Se substituting for Ge in plane 4 (site 5, 2 Ge and 2 Si neighbors) at the a-Ti<sub>0.50</sub>(Si,Ge)0.50/Si<sub>0.5</sub>Ge<sub>0.5</sub> interface, wide sample 4 / HSE06 + SOC / segregation energy from the bulk: -1.38 eV / shift of the electron barrier: -0.230 eV
a-Ti<sub>0.62</sub>(Si,Ge)0.38/Si<sub>0.5</sub>Ge<sub>0.5</sub> contact sample #2 with Si-site Sb (plane 2, site #3, neighbors 1 × Ti, 2 × Ge, 2 × Si) / r2SCAN (unrelaxed) / segregation energy from the bulk: -0.732 eV / shift of the electron barrier: -0.276 eV